First-principles data

Al2Cu2TeSe3 (space group C2); r2SCAN; G 30 GPa; Young's modulus E 79 GPa